Simulation summary

single MoS2 sheet, one impact of a neutral 15 eV Ar atom, incident along the normal, aimed at a point 0.1 Å from the highest Mo atom, on a line that passes 1.77 Å from S at the top and 1.80 Å from S at the top, slab at 0 K, depths below the host's highest atom, negative above it by r2SCAN molecular dynamics (remark: one trajectory, not a mean) -> kinetic energy of the impinging particle at a simulation time of 1.3 fs 15.02 eV, kinetic energy of the impinging particle at a simulation time of 8.9 fs 14.86 eV, kinetic energy of the impinging particle at a simulation time of 16.7 fs 13.73 eV, kinetic energy of the impinging particle at a simulation time of 25.1 fs 9.40 eV, kinetic energy of the impinging particle at a simulation time of 31.5 fs 4.66 eV, kinetic energy of the impinging particle at a simulation time of 43.4 fs 0.19 eV